First-principles data

According to HSE06 on a learned potential's paths, lanthanum diffusion via vacancies in orthorhombic LaSi3N5 in P212121, no. 19 (ion charge: 3, path: the easiest) has a migration energy of 3.11 eV.
According to r2SCAN, potassium hopping between interstitial positions in GaAs (q=+1) has a migration energy barrier for 3D percolation of 1.36 eV.
According to RPA+ on HSE06's orbitals, zinc hopping between interstitial positions in α-quartz GeO2 (q=+2) (remark: this method missed its lab check) has an E_mig for diffusion along [0 0 1] of 0.22 eV.
At the r2SCAN level, manganese hopping between interstitial positions in ordered zinc-blende In0.5Ga0.5As (q=+2, unpaired electrons: 5) shows a migration energy in the (0 0 1) plane of 0.73 eV and an upper bound to the energy barrier for migration in three dimensions of 0.88 eV.
At the r2SCAN on a learned potential's paths level, oxygen diffusion via vacancies in tetragonal IrO2 in P42/mnm, no. 136 (path: the easiest) shows a migration energy of 3.59 eV.
At the r2SCAN level, Ga migration by the interstitial mechanism in ZrO2 in P21/c (monoclinic, charge +3) shows a migration energy in the (1 0 0) plane of 2.31 eV and an upper bound to the energy barrier for migration in three dimensions of 2.43 eV.
At the r2SCAN level, potassium hopping between interstitial positions in GaN (q=+1) shows a migration energy in the (0 0 1) plane of 0.48 eV and an upper bound to the energy barrier for migration in three dimensions of 1.64 eV.
According to HSE06, Sb migration by the interstitial mechanism in ZnS (zinc-blende, charge -1) (remark: In r2SCAN a form with the displaced host atom further from the guest, or the host further rearranged, lies up to 0.2 eV below the lowest compact form; this method missed its lab check) has a migration energy barrier for 3D percolation of 0.44 eV.
According to HSE06 on a learned potential's paths, indium diffusion via vacancies in Rh2O3(II)-type In2O3 (ion charge: 3, path: the easiest) has a migration energy of 0.89 eV.
According to RPA+ on r2SCAN's orbitals, Ge migration by the interstitial mechanism in InP (zinc-blende, charge +2) has a migration energy barrier for 3D percolation of 1.26 eV.
According to r2SCAN, In migration by the interstitial mechanism in Al2O3 (corundum, charge +3) (remark: this method missed its lab check) has a migration energy barrier for 3D percolation of 3.34 eV.
At the RPA+ on HSE06's orbitals level, oxygen diffusion via vacancies in tetragonal SrTiO3 (q=+2) (remark: not checked against measurements) shows a migration energy for a single jump over the shortest distance (2.77 Å) of 0.56 eV.